{"formula": "hexagonal La2O3", "sg": "P-3m1", "case": "Hf on La's site next to interstitial O, charge +1, at a 6-fold site of O, C1 symmetry, atom: the defect's O, with 1 O, 1 Hf and 3 La as neighbours", "xc": "r2SCAN", "Einstein wavenumber ν̃_E in the stiffest direction with the remaining atoms held fixed [1/cm]": 688, "single-atom vibrational frequency along the axis of intermediate stiffness with all other atoms frozen [1/cm]": 399, "lowest vibrational wavenumber from the single-atom partial Hessian (all other atoms frozen) [1/cm]": 294}
{"formula": "cubic Sc2O3", "case": "O vacancy adjacent to an Al atom occupying a Sc lattice site, charge +2, C1 symmetry, atom: the defect's Al, with 5 O as neighbours", "xc": "HSE06 at r2SCAN's lattice", "remark": "the structure may be metastable in r2SCAN", "Einstein wavenumber ν̃_E in the stiffest direction with the remaining atoms held fixed [1/cm]": 463}
{"formula": "zinc-blende CdTe", "sg": "#216", "case": "P atom occupying a Te lattice site adjacent to a P atom occupying a Te lattice site, charge +1, C2v symmetry, atom: the other of the defect's two P, with 1 P and 3 Cd as neighbours", "xc": "r2SCAN", "Einstein wavenumber ν̃_E in the stiffest direction with the remaining atoms held fixed [1/cm]": 345, "single-atom vibrational frequency along the axis of intermediate stiffness with all other atoms frozen [1/cm]": 268, "lowest vibrational wavenumber from the single-atom partial Hessian (all other atoms frozen) [1/cm]": 191}
{"formula": "diamond-cubic Ge", "sg": "#227", "case": "F at an interstitial site adjacent to substitutional B, at the measured lattice, charge 0, Cs symmetry, atom: the defect's B, with 1 F and 3 Ge as neighbours", "xc": "r2SCAN", "Einstein wavenumber ν̃_E in the stiffest direction with the remaining atoms held fixed [1/cm]": 603, "single-atom vibrational frequency along the axis of intermediate stiffness with all other atoms frozen [1/cm]": 557, "lowest vibrational wavenumber from the single-atom partial Hessian (all other atoms frozen) [1/cm]": 553}
{"formula": "2H-AlN", "case": "Zr atom occupying an Al lattice site adjacent to a B atom occupying an Al lattice site, charge +1, C1 symmetry, atom: the defect's B, with 4 N as neighbours", "xc": "r2SCAN", "remark": "the structure may be metastable in r2SCAN; the defect has a further local mode, which wasn't calculated", "Einstein wavenumber ν̃_E in the stiffest direction with the remaining atoms held fixed [1/cm]": 655, "single-atom vibrational frequency along the axis of intermediate stiffness with all other atoms frozen [1/cm]": 617, "lowest vibrational wavenumber from the single-atom partial Hessian (all other atoms frozen) [1/cm]": 576}
{"formula": "2H-WSe2", "sg": "#194", "case": "H at an interstitial site adjacent to a Re atom occupying a W lattice site, 2H polytype, at the measured lattice, charge +1, C2v symmetry, atom: the defect's H, with 2 W and 1 Re as neighbours", "xc": "r2SCAN", "Einstein wavenumber ν̃_E in the stiffest direction with the remaining atoms held fixed [1/cm]": 1427, "single-atom vibrational frequency along the axis of intermediate stiffness with all other atoms frozen [1/cm]": 1133, "lowest vibrational wavenumber from the single-atom partial Hessian (all other atoms frozen) [1/cm]": 845}
{"formula": "ZB GaAs", "case": "O atom occupying an As lattice site adjacent to an As-on-Ga antisite defect, charge +1, C3v symmetry, atom: the defect's O, with 3 Ga as neighbours", "xc": "r2SCAN", "Einstein wavenumber ν̃_E in the stiffest direction with the remaining atoms held fixed [1/cm]": 407, "single-atom vibrational frequency along the axis of intermediate stiffness with all other atoms frozen [1/cm]": 406, "lowest vibrational wavenumber from the single-atom partial Hessian (all other atoms frozen) [1/cm]": 260}
{"formula": "quartz (SiO2)", "sg": "#154", "case": "Sn atom occupying a Si lattice site adjacent to a F atom occupying an O lattice site, charge 0, C1 symmetry, atom: the defect's F, with 1 Si as neighbours", "xc": "r2SCAN", "Einstein wavenumber ν̃_E in the stiffest direction with the remaining atoms held fixed [1/cm]": 720, "single-atom vibrational frequency along the axis of intermediate stiffness with all other atoms frozen [1/cm]": 249, "lowest vibrational wavenumber from the single-atom partial Hessian (all other atoms frozen) [1/cm]": 224}
{"formula": "4H-SiC", "sg": "#186", "case": "S atom occupying a C lattice site adjacent to a Ga atom occupying a Si lattice site, 4H polytype, charge +1, Cs symmetry, atom: the defect's S, with 3 Si and 1 Ga as neighbours", "xc": "HSE06 at r2SCAN's lattice", "Einstein wavenumber ν̃_E in the stiffest direction with the remaining atoms held fixed [1/cm]": 428}
{"formula": "α-Al2O3", "sg": "R-3c", "case": "Ga on Al's site next to N on O's site, charge +2, C1 symmetry, atom: the defect's N, with 1 O and 3 Al as neighbours", "xc": "RPBE at r2SCAN's lattice", "Einstein wavenumber ν̃_E in the stiffest direction with the remaining atoms held fixed [1/cm]": 689}
{"formula": "HfSiO4", "sg": "I41/amd", "case": "P on Si's site next to Ti on Hf's site, charge -1, Cs symmetry, atom: the defect's P, with 4 O as neighbours", "xc": "r2SCAN", "Einstein wavenumber ν̃_E in the stiffest direction with the remaining atoms held fixed [1/cm]": 789, "single-atom vibrational frequency along the axis of intermediate stiffness with all other atoms frozen [1/cm]": 770, "lowest vibrational wavenumber from the single-atom partial Hessian (all other atoms frozen) [1/cm]": 665}
{"formula": "diamond (C)", "case": "substitutional Sn adjacent to substitutional O, charge -1, C1 symmetry, atom: the defect's O, with 1 C and 1 Sn as neighbours", "xc": "r2SCAN", "Einstein wavenumber ν̃_E in the stiffest direction with the remaining atoms held fixed [1/cm]": 1151, "single-atom vibrational frequency along the axis of intermediate stiffness with all other atoms frozen [1/cm]": 754, "lowest vibrational wavenumber from the single-atom partial Hessian (all other atoms frozen) [1/cm]": 433}
{"formula": "zinc-blende SiGe", "sg": "F-43m", "case": "C on Si's site next to a vacancy of Si, an ordered alloy, charge +1, Cs symmetry, atom: the defect's C, with 4 Ge as neighbours", "xc": "r2SCAN", "remark": "the cell may be too small; may depend on the cell's size and k-points", "Einstein wavenumber ν̃_E in the stiffest direction with the remaining atoms held fixed [1/cm]": 528, "single-atom vibrational frequency along the axis of intermediate stiffness with all other atoms frozen [1/cm]": 511, "lowest vibrational wavenumber from the single-atom partial Hessian (all other atoms frozen) [1/cm]": 469}
{"formula": "B1 MgO", "case": "Na atom occupying a Mg lattice site adjacent to a N atom occupying an O lattice site, charge +4, Cs symmetry, atom: the defect's Na, with 5 O and 1 N as neighbours", "xc": "r2SCAN", "Einstein wavenumber ν̃_E in the stiffest direction with the remaining atoms held fixed [1/cm]": 419, "single-atom vibrational frequency along the axis of intermediate stiffness with all other atoms frozen [1/cm]": 356, "lowest vibrational wavenumber from the single-atom partial Hessian (all other atoms frozen) [1/cm]": 321}
{"formula": "zinc-blende ZnTe", "case": "Al atom occupying a Zn lattice site, charge +1, Td symmetry, atom: the defect's Al, with 4 Te as neighbours", "xc": "r2SCAN", "Einstein wavenumber ν̃_E in the stiffest direction with the remaining atoms held fixed [1/cm]": 287, "single-atom vibrational frequency along the axis of intermediate stiffness with all other atoms frozen [1/cm]": 287, "lowest vibrational wavenumber from the single-atom partial Hessian (all other atoms frozen) [1/cm]": 287}
{"formula": "cubic In2O3", "case": "Si atom occupying an In lattice site adjacent to a Si atom occupying an In lattice site, charge +2, C1 symmetry, atom: the defect's Si with the shorter distance to its nearest O, with 4 O as neighbours", "xc": "r2SCAN", "remark": "further local modes may be missing", "Einstein wavenumber ν̃_E in the stiffest direction with the remaining atoms held fixed [1/cm]": 583, "single-atom vibrational frequency along the axis of intermediate stiffness with all other atoms frozen [1/cm]": 574, "lowest vibrational wavenumber from the single-atom partial Hessian (all other atoms frozen) [1/cm]": 541}
{"formula": "bromellite (BeO)", "case": "F atom occupying an O lattice site, charge -1, Cs symmetry, atom: the defect's F, with 3 Be as neighbours", "xc": "PBEsol at r2SCAN's lattice", "Einstein wavenumber ν̃_E in the stiffest direction with the remaining atoms held fixed [1/cm]": 596}
{"formula": "cubic Y2O3", "case": "O vacancy adjacent to a Si atom occupying an Y lattice site, charge +2, C1 symmetry, atom: the defect's Si, with 4 O as neighbours", "xc": "r2SCAN", "Einstein wavenumber ν̃_E in the stiffest direction with the remaining atoms held fixed [1/cm]": 600, "single-atom vibrational frequency along the axis of intermediate stiffness with all other atoms frozen [1/cm]": 581, "lowest vibrational wavenumber from the single-atom partial Hessian (all other atoms frozen) [1/cm]": 555}
{"formula": "zinc-blende BN", "case": "N-on-B antisite defect, charge -1, Cs symmetry, atom: the defect's N, with 2 N as neighbours", "xc": "PBEsol at r2SCAN's lattice", "Einstein wavenumber ν̃_E in the stiffest direction with the remaining atoms held fixed [1/cm]": 814}
{"formula": "rutile GeO2", "sg": "P42/mnm", "case": "N on O's site next to N on O's site, charge +2, C1 symmetry, atom: one of the defect's two N, with 1 N and 2 Ge as neighbours", "xc": "r2SCAN", "Einstein wavenumber ν̃_E in the stiffest direction with the remaining atoms held fixed [1/cm]": 1213, "single-atom vibrational frequency along the axis of intermediate stiffness with all other atoms frozen [1/cm]": 706, "lowest vibrational wavenumber from the single-atom partial Hessian (all other atoms frozen) [1/cm]": 469}
{"formula": "monoclinic ZrO2", "sg": "P21/c", "case": "Cl on O's site next to interstitial H, charge -1, at a 3-fold site of O, C1 symmetry, atom: the defect's H, with 2 Zr and 2 O as neighbours", "xc": "r2SCAN", "Einstein wavenumber ν̃_E in the stiffest direction with the remaining atoms held fixed [1/cm]": 1530, "single-atom vibrational frequency along the axis of intermediate stiffness with all other atoms frozen [1/cm]": 1124, "lowest vibrational wavenumber from the single-atom partial Hessian (all other atoms frozen) [1/cm]": 876}
{"formula": "zinc-blende AlAs", "sg": "F-43m", "case": "Si on Al's site next to a vacancy of Al, charge 0, Cs symmetry, atom: the defect's Si, with 4 As as neighbours", "xc": "HSE06 at r2SCAN's lattice", "remark": "the ground state's spin is unsure", "Einstein frequency along the stiffest axis (all other atoms fixed, 64-site supercell, single k-point) [1/cm]": 368}
{"formula": "zinc-blende InP", "sg": "F-43m", "case": "Be on In's site next to Mg on In's site, charge 0, Cs symmetry, atom: the defect's Mg, with 3 P as neighbours", "xc": "r2SCAN", "remark": "the defect has a further local mode, which wasn't calculated; further local modes may be missing", "Einstein wavenumber ν̃_E in the stiffest direction with the remaining atoms held fixed [1/cm]": 313, "single-atom vibrational frequency along the axis of intermediate stiffness with all other atoms frozen [1/cm]": 294, "lowest vibrational wavenumber from the single-atom partial Hessian (all other atoms frozen) [1/cm]": 136}
{"formula": "wurtzite GaN", "sg": "#186", "case": "F atom occupying a N lattice site adjacent to an As atom occupying a N lattice site, charge +2, Cs symmetry, atom: the defect's F, with 4 Ga as neighbours", "xc": "PBEsol at r2SCAN's lattice", "Einstein frequency along the stiffest axis (all other atoms fixed, 72-site supercell, single k-point) [1/cm]": 260}
{"formula": "zircon (ZrSiO4)", "case": "P atom occupying a Si lattice site, charge +1, D2d symmetry, atom: the defect's P, with 4 O as neighbours", "xc": "r2SCAN", "Einstein wavenumber ν̃_E in the stiffest direction with the remaining atoms held fixed [1/cm]": 805, "single-atom vibrational frequency along the axis of intermediate stiffness with all other atoms frozen [1/cm]": 705, "lowest vibrational wavenumber from the single-atom partial Hessian (all other atoms frozen) [1/cm]": 704}
{"formula": "ordered Hf0.5Zr0.5O2", "sg": "#7", "case": "Mg atom occupying a Hf lattice site, polar orthorhombic phase, Hf and Zr in alternate (001) planes, charge -2, C1 symmetry, atom: the defect's Mg, with 7 O as neighbours", "xc": "r2SCAN", "Einstein wavenumber ν̃_E in the stiffest direction with the remaining atoms held fixed [1/cm]": 313, "single-atom vibrational frequency along the axis of intermediate stiffness with all other atoms frozen [1/cm]": 274, "lowest vibrational wavenumber from the single-atom partial Hessian (all other atoms frozen) [1/cm]": 252}
{"formula": "monoclinic HfO2", "case": "Sn atom occupying a Hf lattice site adjacent to a N atom occupying an O lattice site, charge +2, at a 3-fold site of O, C1 symmetry, atom: the defect's N, with 1 O and 2 Hf as neighbours", "xc": "r2SCAN", "Einstein wavenumber ν̃_E in the stiffest direction with the remaining atoms held fixed [1/cm]": 771, "single-atom vibrational frequency along the axis of intermediate stiffness with all other atoms frozen [1/cm]": 587, "lowest vibrational wavenumber from the single-atom partial Hessian (all other atoms frozen) [1/cm]": 350}
{"formula": "beta-Ga2O3", "case": "Li at an interstitial site adjacent to a Be atom occupying a Ga lattice site, charge 0, at a 4-fold site of Ga, Cs symmetry, atom: the defect's Li, with 4 O, 1 Ga and 1 Be as neighbours", "xc": "r2SCAN", "Einstein wavenumber ν̃_E in the stiffest direction with the remaining atoms held fixed [1/cm]": 785, "single-atom vibrational frequency along the axis of intermediate stiffness with all other atoms frozen [1/cm]": 452, "lowest vibrational wavenumber from the single-atom partial Hessian (all other atoms frozen) [1/cm]": 346}
{"formula": "2H-WS2", "sg": "P63/mmc", "case": "C on S's site next to C on S's site, 2H polytype, at the measured lattice, charge -1, D3h symmetry, atom: one of the defect's two C, with 1 C and 3 W as neighbours", "xc": "r2SCAN", "Einstein wavenumber ν̃_E in the stiffest direction with the remaining atoms held fixed [1/cm]": 697, "single-atom vibrational frequency along the axis of intermediate stiffness with all other atoms frozen [1/cm]": 694, "lowest vibrational wavenumber from the single-atom partial Hessian (all other atoms frozen) [1/cm]": 588}